DFT results

Crystal & Space group & System & Theory & Result \\
\hline
SrCa2Au6 & Immm & - & r²SCAN & Sr 4d partial density of states at the Fermi level per eV per Sr atom 0.33; Ca 3d partial density of states at the Fermi level per eV per Ca atom 0.26; Au 5d partial density of states at the Fermi level per eV per Au atom 0.036 \\
InMg$_2$Sn & P4/mmm & 119Sn Mössbauer spectrum & r²SCAN & chemical isomer shift of tin relative to SnO$_2$ or CaSnO$_3$ 2.31 mm/s; Mössbauer quadrupole splitting of tin 0.84 mm/s; principal EFG component V$_{zz}$ at the Sn site -10.2 ×10²¹ V/m²; EFG asymmetry (Sn) 0.00 \\
BaNiSn & P2$_1$/c & - & r²SCAN & principal EFG component V$_{zz}$ at the Ba site 3.76 ×10²¹ V/m²; EFG asymmetry (Ba) 0.84; absolute value of the nuclear quadrupole coupling constant of barium 21.5 MHz; highest-frequency Ba NQR line 11.9 MHz; principal EFG component V$_{zz}$ at the Ni site 2.78 ×10²¹ V/m²; EFG asymmetry (Ni) 0.85 \\
AuCa$_2$Cu$_2$ & C2/m & - & r²SCAN & R(450 nm) 54 %; R(550 nm) 58 %; R(633 nm) 60 %; R(650 nm) 61 % \\
Mg5AlSn4 & P4/mmm & - & r²SCAN & plasma frequency ω$_p$ 8.53 eV; root-mean-square Fermi velocity 13.1 ×10⁵ m/s; product of resistivity and mean free path 9.40 ×10⁻¹⁶ Ω m²; smallest principal plasma frequency 6.01 eV; maximum plasma frequency 9.54 eV; ρ × λ (best axis) 7.88 ×10⁻¹⁶ Ω m² \\
GeNb2Te4 & P21/c & - & r2SCAN+rVV10 & Pugh ratio (K/G) 1.49; longitudinal acoustic velocity 3.27 km s⁻¹; sound velocity v$_T$ (shear mode) 1.95 km s⁻¹; Debye-averaged speed of sound 2.15 km s⁻¹; Debye temperature (Θ$_D$) 215 K; κ$_{min}$ 0.45 W/(m·K) \\
MgTiIrIn & P4mm & - & r²SCAN & absorptive part ε$_2$ of the interband dielectric function averaged from 800 to 2500 nm 38 \\
O$_2$SeSr$_2$TeZn$_2$ & P3m1 & - & r²SCAN & 3d orbital population per Zn atom (occupied states) 10; normalized first moment of the occupied Zn 3d projected density of states about the VBM -6.75 eV; 2p orbital population per O atom (occupied states) 5.4; normalized first moment of the occupied O 2p projected density of states about the VBM -2.59 eV; 5s orbital population per Te atom (occupied states) 1.9; normalized first moment of the occupied Te 5s projected density of states about the VBM -11.11 eV \\